When a Sn atom occupying a Mg lattice site (SnMg) in Ba₂MgGa₇ in P4̄m2 (1 in every 4 substituted) is calculated with SCAN+rVV10 (remark: doubtful: it includes the strain energy of another functional's geometry), the substitution energy is -0.16 eV.
When As substituting for Bi in BaBi2Al2O7 in R32 (1 in 8) is calculated with PET-OMat-S (machine-learned potential), the substitution energy is -0.74 eV.
When a Mo atom occupying a Ti lattice site (MoTi) (next to 4 C and 2 N) in HfTi₃C₂N₂ in P4/mmm (1 in every 12 substituted) is calculated with r2SCAN, the substitution energy is 2.39 eV.
When Na substituting for Ca (9-fold site) in Ca5Cu2Cd in Fmmm (1 in 20) is calculated with PBEsol, the substitution energy is 0.62 eV.
When a N atom occupying an O lattice site (NO) in CaCu₆O₈ in Fm3̄m (1 in every 32 substituted) is calculated with MACE-MPA-0 (machine-learned potential), the substitution energy is 3.54 eV.
We ran r2SCAN+rVV10 on an Al atom occupying a Pb lattice site (AlPb) (next to 5 S and 1 Se) in Pb₃S₂Se in P4/mmm (1 in every 12 substituted) (remark: doubtful: it includes the strain energy of another functional's geometry) and found that its substitution energy is -0.20 eV.
We ran PBEsol on an O atom occupying a P lattice site (OP) (site 1 of 2) in In₃NPAs in Cm (1 in every 6 substituted) and found that its substitution energy is -1.50 eV.
We ran r2SCAN on an In atom occupying a Si lattice site (InSi) in Ti₅Ge₂Si in Fmmm (1 in every 4 substituted) and found that its substitution energy is 1.50 eV.
When an In atom occupying a Pd lattice site (InPd) in B2 ScPd (1 in every 16 substituted) is calculated with PET-OMat-S (machine-learned potential), the substitution energy is 1.06 eV.
We ran HSE06 on Te substituting for Si in Ca3SiO in Imma (1 in 6) and found that its substitution energy is -0.21 eV.
When an Al atom occupying a Hg lattice site (AlHg) (site 1 of 3) in Cd₃Hg₃S₅Se in P1 (1 in every 9 substituted) is calculated with PBEsol, the substitution energy is -1.62 eV.
We ran r2SCAN+D3(BJ)-ATM on an As atom occupying a Te lattice site (AsTe) in AgGaSeTe in I2₁2₁2₁ (1 in every 8 substituted) and found that its substitution energy is 1.07 eV.